| formula | space group | case | method | remark | result |
|---|---|---|---|---|---|
| SiH<sub>3</sub>Cl* → SiH<sub>2</sub>Cl* + H* on the Ni-terminated (100) surface of δ-Ni<sub>2</sub>Si (b < a < c setting) with 5.7 CO/nm² preadsorbed | - | 1.05 nm² cell | rev-vdW-DF2 | not checked against measurements; the layer rearranges into a higher form than its reference, and a lower one may exist; it may split as it lands | reaction energy E<sub>rxn</sub>, non-interacting separate adsorbates -0.01 eV |
| isolated Ir atom adsorbed at the B-type ledge of Ag(111) (triangular microfacet geometry) | - | - | transition-state theory on r²SCAN+rVV10 | this method missed its lab check on barriers; the adatom is metastable, as it's lower once it enters or rearranges the surface; functionals disagree on its spin; only a scale, as the barrier is under 3 kT | terrace hopping rate per path at 25 °C 5.1e+11 s⁻¹; terrace hopping rate per path at 100 °C 6.1e+11 s⁻¹; terrace hopping rate per path at 250 °C 7.4e+11 s⁻¹; terrace hopping rate per path at 400 °C 8.2e+11 s⁻¹ |
| HfO<sub>2</sub>(-111) (monoclinic, hydroxylated, terminal OH 2.3/nm², bridging OH 2.3/nm²) | - | band of the bend of OH bonded to two Hf (the 3rd highest in wavenumber of 3 such; one mode per cell) at the reacting site before the step O-H* + HfCp2Cl2 → O-Hf(C5H5)2Cl* + HCl, 1.3 nm² cell | r²SCAN+rVV10 | not checked against measurements; other bonds also changed, which the equation doesn't show; less sure, as it couples to atoms that were held | IR intensity per cell with the field normal to the surface 37 km/mol |
| β-Ga<sub>2</sub>O<sub>3</sub> | - | Li<sub>Ga</sub>-H<sub>i</sub> pair, on the Ga site with 4 O neighbours at a mean 1.84 Å, net spin 1 μB at charge 0 and 0 μB at charge -1 | r2SCAN | - | configuration coordinate displacement ΔQ for the 0/-1 transition 2.08 amu^½ Å; maximum atomic displacement between charge states 0 and -1 0.23 angstrom |
| (2×1) Si(100) with one hydrogen atom chemisorbed on each atom of the surface dimers | - | etch step (*Si)2(*SiH)SiH + H2O2(g) → (*Si)2SiH(OH) + *SiH(OH) (H2O2 breaking the Si-Si dimer bond; biaxially strained by -2%), 1.14 nm² cell | HSE06-D3(BJ)//r²SCAN+rVV10 | its k-points omit Γ, so the gap may be too wide | calculated initial thin-slab band gap including surface states 2.12 eV; HOMO level of the slab before the etch step (E<sub>vac</sub> = 0) -5.30 eV; slab LUMO energy vs. vacuum before the reaction step -3.18 eV; calculated thin-slab band gap including surface states after the reaction step and removal of any gaseous product 2.07 eV; slab HOMO energy vs. vacuum after reaction, with any gas-phase product removed -5.23 eV; slab LUMO energy vs. vacuum after reaction, with any gas-phase product removed -3.17 eV |
| H-covered (000-1) surface of InN | - | reaction Mg(C5H5)2(g) + H* → MgC5H5* + C5H6(g) (exchange with a surface group; the molecule's C atom bonds to the surface group's H atom, and the rest of the molecule stays on the surface) at a surface N atom, H on three top atoms in four, 1.30 nm² cell | RPBE//r²SCAN+rVV10 | not checked against measurements; a lower path may exist; the saddle may be that of another motion | energy barrier measured from the adsorbed state 1.16 eV; apparent barrier referenced to separated reactants 1.45 eV; ΔE‡_rev (adsorbed products) 0.16 eV; overall kinetic barrier for reaction and desorption (largest cumulative climb between any state and a later one) 1.45 eV |
| adsorbate-free GaP(110) | - | neutral Si atom on P's site, 1.25 nm² cell | RPBE//r²SCAN+rVV10 | r2SCAN+rVV10 missed its lab check | ΔE<sub>seg</sub>(L6→L1, the top layer), negative for favourable segregation -0.19 eV; E<sub>seg</sub>(6→2), negative = favourable -0.08 eV; subsurface segregation energy from layer 6 to layer 3, negative if favored -0.01 eV; E<sub>seg</sub>(6→4), negative = favourable -0.03 eV |
| product complex of the gas-phase ligand exchange Ni(tmeda)Cl2 + Al(C2H5)3 → Ni(tmeda)(C2H5)Cl + Al(C2H5)2Cl | - | triplet; tmeda: tetramethylethylenediamine | PW6B95-D3(BJ)//ωB97X-D3(BJ) | not checked against measurements | H<sub>rel</sub> (298 K, separated reactants as zero) -119.6 kJ mol⁻¹ |
| Hf<sub>0.5</sub>Zr<sub>0.5</sub>O<sub>2</sub>:Al,Cl (P21/c monoclinic) with 6.25% cation-site Al and 3.12% anion-site Cl | - | stress-free, one quasi-random Hf15Zr15Al2O62Cl2 cell | r2SCAN | not checked against measurements | E − E_Pca2_1 -49.6 meV per formula unit |
| amorphous indium gallium zinc oxide with an atomic ratio of In:Ga:Zn = 4:1:1 | - | O vacancy with one H 4.2 Å away (charge 0; as H on metal; the missing O was bonded to 1 In and 2 Ga; the metals nearest to the vacant site are In at 1.9 Å, Zn at 2.0 Å, In at 2.4 Å, In at 2.5 Å and Ga at 3.4 Å) | LAK on r²SCAN geometries | not checked against measurements; a learned potential made the glass; the structure isn't a minimum in HSE06; this form is never the stable one in HSE06 | standard deviation of the complete electron paramagnetic resonance line shape from hyperfine coupling to indium, gallium and hydrogen nuclei 367.3 mT; square root of the second central moment of the full EPR spectrum due to In, Ga and H hyperfine interactions without the nucleus contributing most 8.6 mT; unpaired-spin participation ratio relative to the cell size (about 170 atoms) 0.041 |
| clean GaP(110) | - | etch step *Ga + *PH2 + HCl(g) → *Ga-Cl + PH3(g) (HCl turning PH2 into PH3; once the site has reacted with 2 HCl), 1.25 nm² cell | RPBE//r²SCAN+rVV10 | not checked against measurements; a better way to the gas may need less | desorption energy of the product molecule 0.03 eV |
| an O vacancy near the interface of SiO2 on Si0.5Ge0.5(001) strained to Si | - | 5.7 Å into the amorphous SiO2 from interface 1, total charge 0, reaction: Si-Si + a free H atom → Si• + H-Si, or a bridge of H | r2SCAN | one path at one site in one model; the start is hardly a minimum; not checked against measurements | relative energy of the initial state, neutral site plus free H atom as reference -0.09 eV |
| product complex for the gas-phase abstraction reaction CrO<sub>2</sub>Cl<sub>2</sub> + SiH<sub>3</sub> → CrO<sub>2</sub>Cl + SiH<sub>3</sub>Cl | - | doublet | ωB97X-D3(BJ) | - | entropy difference ΔS vs. free reactants (298 K, 1 bar) -132.6 J/(mol K); q<sub>Hirshfeld</sub> (first reactant fragment) -0.24 e; spin density summed over the first reactant's atoms 0.99 |
| bare Cu(111) | - | surface Cu atom (bonded to 9 Cu, and to Si of the adsorbate; 0.1 Å below the adsorbate-free surface's top heavy atom; one of 2 alike) beside the adsorbed product of the step SiH2* → SiH* + H* (earlier: SiH4 dissociates at its bond to H, then the fragment gives H to the face), coverage 1.14 per nm² | r²SCAN on r²SCAN+rVV10 geometries | the product may have lower forms | ground-state q<sub>Bader</sub>(Cu) -0.19 e; Bader charge of Cu with the core hole (hole charge included) 0.36 e |
| bixbyite In<sub>2</sub>O<sub>3</sub> | No. 206 | F<sub>O</sub>-Vac<sub>In</sub> pair, on the In site with 6 O neighbours at a mean 2.19 Å, net spin 2 μB at charge +2 and 1 μB at charge +1 | DD-r²SCAN + one-dimensional multiphonon theory with HSE06 coupling | the same atoms are lower as another defect; the host also self-traps holes; from an extrapolated curve; the repulsion is overstated; such values missed their lab check badly, and real capture can be far faster | σ<sub>p</sub>(T = 300 K) for direct multiphonon capture of a hole at a defect of charge +1 4.7e-21 cm² |
| a-Ga-Zn-O (cation ratio Ga:Zn = 2:1) | - | O atom (neighbours Zn at 1.87 Å (which has 4 O), Ga at 1.88 Å (5 O), Zn at 1.95 Å (4 O)), defect-free, quenched sample 8, 1 eV broadening, energy scale calibrated to ZnO's measured peak | LAK with a full core hole on r²SCAN geometries | not checked against measurements; a learned potential made the glass | σ<sub>peak</sub> (O K-edge absorption, 1st of 3 peaks) 1.14 Mb; O K-edge XAS peak cross-section (peak 2 of 3) 0.62 Mb; O K-edge absorption cross section at the 3rd of 3 peaks 0.39 Mb |
| amorphous indium gallium zinc oxide with an atomic ratio of In:Ga:Zn = 3:2:1 | - | O atom (bonded to 1 In, 1 Ga and 2 Zn; to 1 Ga and 3 Zn without the defect; 2.42 Å from the defect) at an O vacancy with one H 3.5 Å away (charge -1; as H on metal; the missing O was bonded to 1 Ga and 3 Zn; the metals nearest to the vacant site are Zn at 1.5 Å, Ga at 1.7 Å, Zn at 2.0 Å, In at 3.3 Å and Ga at 3.5 Å) | HSE06 on r²SCAN geometries | such values missed their lab check; a learned potential made the glass; metals trap two of the electrons, and in HSE06 such forms are almost never as stable as charge +1 | ¹⁷O QCC (C_Q) 2.43 MHz |
| amorphous Si3N4 with 4.3 NH2 and 4.3 NH per nm² | - | etch step (*N)3Si(NH2) + HCl(g) → (*N)2SiCl(NH2) + *NH (HCl breaking the Si-N back bond), at a site where one Si atom starts bonded to N at 1.73, N at 1.73, N at 1.79, N at 1.79 Å, 1.16 nm² cell | HSE06-D3(BJ)//r²SCAN+rVV10 | not checked against measurements; its edge-sharing tetrahedra may be unusually reactive; one patch of a glass that a learned potential made; one site of one small amorphous model; the surface is metastable, as it has a lower form | reaction energy from the separated reactants to the product 0.30 eV |
| perovskite SrTiO3 with 4 Na for Sr and 4 Nb for Ti in 8 formula units | - | one quasi-random cell, stress-free, space group P1 | r²SCAN+rVV10 | not checked against measurements | average Nb–ligand bond length 1.971 angstrom; smallest nearest-neighbor distance around Nb 1.873 angstrom; effective CN of Nb atoms 5.8; Δr<sub>max</sub>(Nb) from the ideal site 0.17 angstrom; Δr<sub>max</sub>(O) from the ideal site 0.48 angstrom |
| clean Ta(110) | - | C atom (in C4O4W; bonded to O and W, and to 3 Ta of the surface; C-O 1.40 Å, C-W 2.26 Å, C-surface Ta 2.10 to 2.38 Å; one of 2 alike) of the adsorbed product of the step W(CO)5* → W(CO)4* + CO* (earlier: W(CO)6 dissociates at its bond to CO), coverage 0.81 per nm² | RPBE ΔSCF on r²SCAN+rVV10 geometries | its lab check passed, but had no case like this; the product may have lower forms | binding energy of the C 1s photoemission line (zero at the Fermi level, calibrated using one measured line) 284.44 eV |
| SiH<sub>2</sub>Cl adsorbate on Si-terminated NiSi<sub>2</sub>(111) bearing 8.7 Cl atoms nm⁻² | - | 1.15 nm² cell | rev-vdW-DF2 | this method missed its lab check on clean surfaces; the surface itself rearranges; the layer rearranges into a higher form than its reference, and a lower one may exist | E<sub>f</sub> [SiH<sub>4</sub>(g)/HCl(g)/H<sub>2</sub>(g) reference] -0.12 eV; ΔE<sub>ads</sub> relative to the clean surface (positive = weaker adsorption) 1.40 eV |
| TiSi<sub>2</sub> | No. 63 | vacancy-assisted Ge migration, on Si's site, paired with a vacancy of Si, axes a < c < b | optB86b-vdW on r²SCAN geometries | not checked against measurements; activation energies built on it missed their lab check | migration barrier within the (010) plane 0.86 eV; upper bound on the 3D migration barrier 1.92 eV; maximum saddle-point energy of the dopant-moving jumps, with the lowest dopant–vacancy pair as zero 0.65 eV |
| face-centered cubic Pt | - | migration of the Mo<sub>Pt</sub>–Vac<sub>Pt</sub> pair, path: the lowest for long-range travel | PBEsol | an unconfirmed saddle; this method missed its lab check | ΔV<sub>m</sub> (> 0 if the migration barrier rises under compression) 3.4 Å3; dE_m/dε for in-plane biaxial strain, (111) plane (ε > 0 in tension, min. over orientations) -68 meV/%; dE_m/dε for in-plane biaxial strain, (111) plane (ε > 0 in tension, max. over orientations) -28 meV/%; lower limit over orientations of the slope of hopping barrier versus tensile strain, uniaxial loading along [100] -111 meV/%; upper limit over orientations of the slope of hopping barrier versus tensile strain, uniaxial loading along [100] 40 meV/% |
| ZnF2(110) | - | reaction Zn(CH3COO)2* → Zn vacancy + Zn(CH3COO)2(g) at a top Zn atom (originally bonded to 5 F), 1.65 nm² cell | RPBE//r²SCAN+rVV10 | not checked against measurements; a state may be metastable | desorption energy of the volatile etch product 1.07 eV |